[r2SCAN+D3(BJ)] SbTe2I in Pmma (remark: doubtful): D(E) averaged from about 0.4 eV below to about 0.4 eV above EF = 0.295 states/eV per atom
[PBE] monoclinic Na2Au2PbGe in Cm, No. 8: D(E) averaged from about 0.4 eV below to about 0.4 eV above EF = 0.289 states/eV per atom
[PBEsol] LaPd2Ga3 in P6/mmm, neutral La vacancy, 36-atom cell: D(E) averaged from about 0.4 eV below to about 0.4 eV above EF = 0.468 states/eV per atom
[optB88-vdW] orthorhombic Ti4Si3Ge in Fmmm, No. 69, Si-site Al (Al_Si) (next to 4 Si and 8 Ti), 8.33% Al doping: D(E) averaged from about 0.4 eV below to about 0.4 eV above EF = 0.611 states/eV per atom
[PBE] NiAs-type CrSb (11-20) surface, film thickness 4.0 Å: D(E) averaged from about 0.4 eV below to about 0.4 eV above EF = 0.527 states/eV per atom, spin polarization around the Fermi energy = 63.06 %, maximum local spin moment = 3.213 μB
[PBE] TaMo2N3 in Pmm2, Nb substituting for Ta, 25% Nb: D(E) averaged from about 0.4 eV below to about 0.4 eV above EF = 0.451 states/eV per atom
[PBE] tetragonal Hf2GaSb3 in P-4m2, No. 115, neutral B interstitial (B_i), 24-atom supercell: D(E) averaged from about 0.4 eV below to about 0.4 eV above EF = 0.348 states/eV per atom
[r2SCAN+rVV10] trigonal Pt2Ga3 in P-3m1, No. 164, Pt-site Cu (Cu_Pt), on 1 of 12 sublattice sites (remark: doubtful): D(E) averaged from about 0.4 eV below to about 0.4 eV above EF = 0.218 states/eV per atom
[PBE] pyrite-type PtBi2: D(E) averaged from about 0.4 eV below to about 0.4 eV above EF = 0.322 states/eV per atom
[AM05] rhombohedral Hf4ZrN5 in R-3m, No. 166, neutral antisite Zr on the Hf sublattice (Zr_Hf) (site 2 of 2), 30-atom supercell: D(E) averaged from about 0.4 eV below to about 0.4 eV above EF = 0.299 states/eV per atom
[rev-vdW-DF2] NbMoSe3Te in P3m1, neutral Nb interstitial, 24-atom cell (remark: doubtful: the average over energy may be far from the value at the Fermi level itself, and can even change the other way): D(E) averaged from about 0.4 eV below to about 0.4 eV above EF = 0.554 states/eV per atom
[PBEsol] η-MgZn2 in P63/mmc: D(E) averaged from about 0.4 eV below to about 0.4 eV above EF = 0.263 states/eV per atom